At the RPBE at r²SCAN's lattice level, a $\mathrm{F_{O}}$ center in monoclinic Ga$_2$O$_3$ (defect charge +1, O site with coordination number 3, local symmetry Cs) shows a length of the shortest F–Ga bond at the defect center of 1.952 angstrom.
At the r²SCAN+rVV10 level, an F atom (bonded to Ga; accepting an H bond from O; one of 2 alike) of intact adsorbed GaF3 on hydroxylated α-cristobalite SiO$_2$(101) (single silanols, 4.9 OH/nm²) (adsorption density 0.61 nm⁻²) shows a length of the F–Ga bond of 1.76 angstrom, a H···acceptor distance of the hydrogen bond accepted from O of 1.73 angstrom and a height above the topmost non-hydrogen atom of the adsorbate-free surface of 1.7 angstrom.
At the r²SCAN+rVV10 level, a surface F atom (bonded to Ga; level with the surface's top heavy atom; one of 3 alike) of GaN(0001) with 0.75 F per top-layer Ga atom (remark: the slab has an unscreened polarization field) shows a length of the F–Ga bond of 1.77 angstrom.